Computed values

SCAN run on Cu3 O5 Sr2 in Cmmm, orthorhombic, C dopant on an O site (C_O) (site 1 of 3), x_C = 20% finished: electronic density of states near the Fermi level (within about 0.4 eV) = 0.271 states/eV per atom